Computed values

At the r2SCAN meta-GGA level, copper interstitial in amorphous Y2Si2O7 (charge state +1, averaged over cells) (remark: a learned potential made the glass) shows a strain energy of the glass (at the transition state of migration) of 0.84 eV.